crystal & symmetry & system & functional & remark & result \\
\hline
monoclinic Ta$_{11}$Se$_2$S$_3$ & P2$_1$/m & - & r2SCAN+rVV10 & - & mass per unit volume 13.48 g/cm^3; energy relative to competing phases 98 meV atom⁻¹; E$_{coh}$ 7.18 eV/atom; D(E$_F$) 0.49 per eV per atom \\
monoclinic VLi$_2$F$_6$ & C2/m & - & r2SCAN+rVV10 & the magnetic order is undecided & highest magnetic moment on any atom 0.77 Bohr magnetons; magnetization 0.12 T; energy of the lowest non-ferromagnetic order relative to the ferromagnetic state 0.0 meV per magnetic atom \\
rhombohedral Nb$_2$Sn$_2$Se$_4$Cl$_3$ & R3 & - & optB86b-vdW & - & mass per unit volume 4.82 g/cm^3; energy relative to competing phases 51 meV atom⁻¹; D(E$_F$) 0.29 per eV per atom \\
rhombohedral Zr$_2$ScBaN$_4$ & R-3m & - & DFT-r2SCAN & - & B$_0$ 178 GPa \\
rhombohedral TiFe$_3$N$_4$(01-18) slab & R-3m & - & DFT-r2SCAN & - & E$_{vac}$ − E$_F$ 3.82 eV \\
NiAs-type PtBi & P63/mmc & neutral Pt vacancy & r2SCAN+rVV10 & - & total magnetic moment change ΔM upon vacancy formation 0.00 Bohr magnetons \\
cubic GaIn$_7$P$_8$ & F-43m & - & DFT-HSE06 & - & calculated energy band gap 1.41 eV \\
monoclinic GeIrSe & P2$_1$/c & - & DFT-r2SCAN & - & E$_{form}$ -0.51 eV/atom \\
rhombohedral Rh$_3$NaGeO$_8$ & R-3m & - & DFT-r2SCAN & - & highest magnetic moment on any atom 0.24 Bohr magnetons; magnetization 0.00 T; energy of the lowest non-ferromagnetic order relative to the ferromagnetic state -15 meV per magnetic atom \\
monoclinic YCa$_2$NaTe$_4$(111) slab & P2/m & - & r2SCAN+rVV10 & - & ionization potential 4.97 eV \\
Fe5Al6 & Immm & (123) surface & DFT-r2SCAN & - & E$_{vac}$ − E$_F$ 4.60 eV \\
L12 Ni$_3$Fe & Pm-3m & - & DFT-r2SCAN & - & degree of elongation of the equilibrium particle shape 1; degree of flatness of the equilibrium particle shape 1; dominant facet family's share of the equilibrium crystal shape (ECS) area 57 %; average surface energy of the equilibrium crystal shape 2.40 J m-2; ΔE$_f$ (5 nm particle) 0.078 eV/atom; sphericity of the Wulff shape 0.94 \\
hexagonal Bi$_3$La$_5$(0001) slab & P6$_3$/mcm & - & RPBE & on (0001), with the saddle 2.58 eV below the gas & RPBE activation energy for N$_2$ dissociation from the gas phase 0.00 eV \\
orthorhombic LaPS & Pnma & - & r2SCAN+rVV10 & - & B$_0$ 77 GPa \\
orthorhombic Ta$_3$O$_7$Br(010) slab & Cmcm & - & DFT-r2SCAN & - & surface energy per unit area 0.03 J m-2 \\
rhombohedral PaLuO$_4$ & R-3m & - & DFT-HSE06 & - & E$_{form}$ -3.83 eV/atom \\
orthorhombic LaAsS & Pnma & - & DFT-r2SCAN & - & mass per unit volume 5.67 g/cm^3; energy relative to competing phases -90 meV atom⁻¹; E$_{coh}$ 5.15 eV/atom; D(E$_F$) 0.00 per eV per atom \\
Na3LiZr2O6 & C2/m & - & DFT-r2SCAN & - & E$_{form}$ -2.84 eV/atom \\
Y2HfSnW2O12 & P2 & - & DFT-r2SCAN & - & mass per unit volume 7.77 g/cm^3; energy relative to competing phases 68 meV atom⁻¹; E$_{coh}$ 6.68 eV/atom \\
double perovskite IrMgCa$_2$O$_6$ & - & - & DFT-r2SCAN & - & magnetic moment per atom 0.00 μB per atom \\
tetragonal NiBaGeO & P4/nmm & - & r2SCAN+rVV10 & - & shear elastic modulus 41 GPa; tensile modulus 108 GPa \\
MgCo3Al8O16 & P-4m2 & neutral O vacancy & r2SCAN+U & - & total magnetic moment change ΔM upon vacancy formation 0.00 Bohr magnetons \\
cubic perovskite cesium cadmium fluoride & - & interstitial H & the study of a defect in HSE06 (with r2SCAN+rVV10's lattice and size correction) & - & HSE06 donor level of H$_i$ below the conduction band minimum 0.87 eV; defect acceptor ionization energy E$_A$ − E$_V$ calculated with HSE06 4.59 eV; HSE06 depth of the defect's deepest level from the nearer band edge 0.87 eV; HSE06 formation energy of H_i⁺ at the VBM (H$_2$ gas reference) -1.91 eV \\
cubic Pt$_6$La$_4$O$_{19}$ & Pn-3 & - & DFT-r2SCAN & - & E$_{form}$ -1.66 eV/atom \\
tetragonal PbTiO3 & P4mm & - & r2SCAN+rVV10 & - & degree of flatness of the equilibrium particle shape 1.09; average surface energy of the equilibrium crystal shape 1.11 J m-2 \\
cubic Al$_3$InP$_4$ & P-43m & - & r2SCANh & - & magnetic moment per atom 0.00 μB per atom \\
orthorhombic GaNi$_2$Ba$_2$P & Cmc2$_1$ & - & DFT-r2SCAN & - & mass per unit volume 5.67 g/cm^3; energy relative to competing phases 27 meV atom⁻¹; E$_{coh}$ 3.95 eV/atom; D(E$_F$) 0.77 per eV per atom \\
tetragonal BiHg$_4$Ni$_{16}$Fe$_9$ & P4/mmm & - & DFT-r2SCAN & with most of the surface rearranged & average surface energy of the equilibrium crystal shape 1.07 J m-2; dominant facet family's share of the equilibrium crystal shape (ECS) area 61 %; degree of flatness of the equilibrium particle shape 1; degree of elongation of the equilibrium particle shape 1.37; ΔE$_f$ (5 nm particle) 0.293 eV/atom \\
Mg2SnSiN4 & I-42m & - & a search for hops corrected in HSE06 (with a learned potential, which alone relaxed some or all structures) & here with no correction for the supercell's size & HSE06 diffusion barrier for interstitial copper along the most favourable path 1.57 eV \\
NaBaBi(BO3)2 & P-1 & - & r2SCAN+rVV10 & - & E$_{form}$ -2.42 eV/atom \\
cubic InNi$_4$Nd(331) slab & F-43m & non-spin-polarized & DFT-r2SCAN & - & surface energy per unit area 1.56 J m-2 \\
monoclinic Ga$_3$Mg$_2$Ag$_2$NaS$_8$(021) slab & P2 & - & DFT-r2SCAN & - & surface energy per unit area 0.47 J m-2 \\